First-principles data

r2SCAN gives MgSO4 in I41/amd a theoretical band gap of 6.8 eV.